Relaxed structures from a DFT study of the ligand transfer F* + SiCl(CH3)3 → Cl* + SiF(CH3)3, which hands Cl to the added Al atom (originally bonded to 5 F) on α-AlF3(01-12) with one added AlF3 unit

They can include metastable forms and reference structures, such as a clean host or a free molecule. Learned potentials proposed many of the starting structures, and made any amorphous part.

A slab (Al49C3ClF147H9Si), relaxed in r2SCAN+rVV10 with the first 56 atoms held:
210
Lattice="13.872 0 0 0.5614 13.8607 0 0 0 30" pbc="T T F"
F 6.68 0.451 6
F 13.616 0.451 6.001
F 3.353 3.916 6
F 10.285 3.914 6.001
F 6.958 7.379 6.001
F 13.898 7.383 6
F 3.633 10.847 6
F 10.57 10.849 6
F 1.965 0.369 7.363
F 8.901 0.369 7.363
F 3.991 1.794 7.396
F 10.927 1.794 7.397
F 5.574 3.834 7.363
F 12.509 3.834 7.362
F 0.663 5.26 7.395
F 7.6 5.259 7.396
F 2.246 7.3 7.363
F 9.181 7.299 7.362
F 4.272 8.725 7.396
F 11.207 8.725 7.395
F 5.854 10.765 7.363
F 12.791 10.765 7.363
F 0.944 12.19 7.396
F 7.88 12.19 7.396
Al 0.153 0.141 7.579
Al 7.089 0.141 7.579
Al 3.762 3.606 7.579
Al 10.697 3.606 7.58
Al 0.434 7.072 7.579
Al 7.37 7.071 7.579
Al 4.042 10.536 7.579
Al 10.978 10.537 7.579
Al 3.605 0.18 7.966
Al 10.541 0.18 7.967
Al 0.277 3.646 7.966
Al 7.214 3.645 7.967
Al 3.886 7.111 7.966
Al 10.822 7.111 7.965
Al 0.559 10.576 7.966
Al 7.494 10.576 7.966
F 6.93 1.913 8.076
F 13.866 1.913 8.076
F 2.002 3.298 8.083
F 8.938 3.297 8.086
F 3.603 5.378 8.076
F 10.539 5.378 8.075
F 5.611 6.763 8.085
F 12.546 6.763 8.082
F 7.211 8.843 8.075
F 14.147 8.843 8.077
F 2.283 10.227 8.084
F 9.219 10.228 8.083
F 3.883 12.308 8.076
F 10.819 12.308 8.077
F 5.891 13.693 8.084
F 12.827 13.693 8.084
F 11.036 3.354 9.427
F 0.811 6.843 9.405
F 7.744 6.8 9.424
F 4.398 10.265 9.45
F 11.354 10.275 9.425
F 8.046 13.734 9.422
F 4.091 3.341 9.453
F 1.081 13.784 9.46
F 3.29 0.61 9.604
F 10.249 0.607 9.623
F 13.883 4.017 9.61
F 6.952 4.064 9.625
F 3.559 7.524 9.612
F 10.496 7.539 9.611
F 7.184 10.998 9.616
F 14.134 10.957 9.626
F 5.477 0.587 10.838
F 12.406 0.62 10.936
F 7.653 2.009 10.908
F 4.262 5.455 10.868
F 11.198 5.495 10.896
F 5.723 7.508 10.865
F 12.652 7.591 10.887
F 7.88 8.937 10.886
F 9.344 11.005 10.876
F 4.563 12.377 10.872
F 11.502 12.42 10.89
F 9.074 4.092 10.986
F 0.946 8.935 10.963
F 2.409 10.97 10.953
Al 7.222 0.272 11.139
F 0.684 2.025 11.093
F 2.121 4.053 11.079
Al 0.532 7.215 11.126
Al 7.468 7.199 11.139
Al 11.093 10.683 11.141
Al 0.282 0.255 11.22
Al 3.905 3.718 11.206
Al 10.812 3.746 11.156
Al 4.163 10.646 11.204
Al 3.76 0.25 11.302
Al 0.369 3.778 11.347
Al 4.006 7.179 11.338
Al 10.938 7.231 11.343
Al 7.633 10.669 11.349
Al 10.69 0.289 11.366
Al 7.357 3.735 11.383
F 13.937 5.543 11.433
Al 0.687 10.666 11.381
F 12.507 3.373 11.512
F 3.513 2.002 11.634
F 10.403 2.05 11.635
F 5.636 3.35 11.557
F 7.082 5.499 11.628
F 2.244 6.852 11.592
F 9.186 6.888 11.613
F 3.769 8.935 11.623
F 10.673 8.991 11.615
F 5.893 10.325 11.616
F 12.797 10.338 11.619
F 7.387 12.435 11.622
F 14.295 12.405 11.581
F 2.581 13.772 11.591
F 9.496 13.804 11.622
F 6.891 0.742 12.884
F 3.842 4.179 12.939
F 10.692 4.211 12.942
F 14.092 7.492 12.925
F 7.136 7.656 12.879
F 10.795 11.161 12.886
F 13.878 0.501 12.972
F 4.394 6.873 13.046
F 3.905 11.07 12.961
F 4.8 13.769 12.984
F 11.074 0.015 13.088
F 7.69 3.486 13.131
F 0.375 3.931 13.111
F 11.314 6.968 13.064
F 1.013 10.414 13.118
F 8.057 10.389 13.066
F 2.191 0.657 14.235
F 4.327 2.044 14.308
F 4.517 8.981 14.331
F 6.038 11.03 14.346
F 9.063 0.651 14.402
F 11.239 2.175 14.398
F 2.331 7.48 14.357
F 9.273 7.601 14.378
F 11.447 9.1 14.4
F 8.16 12.545 14.422
Al 7.324 0.417 14.524
F 2.218 3.424 14.483
F 7.85 5.607 14.491
Al 7.534 7.341 14.529
Al 11.181 10.842 14.539
F 12.926 11.039 14.522
Al 10.919 3.89 14.629
Al 0.604 7.318 14.599
F 1.265 12.513 14.593
Al 3.914 0.333 14.707
Al 0.44 0.398 14.721
F 13.92 2.134 14.682
Al 3.975 3.782 14.694
F 5.726 4.057 14.657
Al 4.304 10.724 14.686
Al 10.843 0.421 14.911
Al 0.529 3.805 14.898
Al 4.108 7.273 14.853
Al 11.019 7.37 14.882
Al 7.753 10.789 14.885
Al 7.487 3.85 15.003
F 0.865 5.588 15.029
Al 0.833 10.779 14.969
F 5.676 0.075 15.122
F 9.294 3.526 15.119
F 12.621 4.133 15.144
F 3.745 5.498 15.098
F 10.687 5.576 15.095
F 5.914 6.991 15.113
F 12.809 7.036 15.096
F 7.418 8.986 15.149
F 2.596 10.426 15.078
F 9.554 10.496 15.113
F 4.115 12.489 15.085
F 12.608 0.087 15.165
F 7.195 2.031 15.196
F 0.501 8.954 15.17
F 11.042 12.484 15.151
F 1.074 0.821 16.405
F 3.504 0.842 16.376
F 3.585 3.261 16.413
F 3.782 7.693 16.445
F 4.728 10.418 16.439
F 10.504 0.889 16.477
F 10.726 7.777 16.473
F 7.479 11.212 16.483
F 1.042 3.369 16.579
F 7.345 4.246 16.614
F 0.557 11.085 16.59
Al 2.301 2.069 16.991
H 2.249 10.613 18.138
H 6.115 12.404 18.145
H 5.693 8.161 18.156
H 6.955 9.422 18.172
Si 4.709 10.396 18.16
H 4.392 12.838 18.25
H 2.762 8.922 18.273
C 5.981 9.13 18.567
C 2.981 9.942 18.593
C 5.155 12.134 18.587
Cl 2.364 1.98 19.062
H 6.073 9.021 19.65
H 2.853 9.998 19.678
H 5.237 12.245 19.671
